Calculated properties

intermetallic ZrAuAl (space group No. 194)
functional: PBEsol
bulk modulus: 132 GPa

intermetallic Ag2AuZn3 (space group No. 166)
functional: PBEsol
bulk modulus: 117 GPa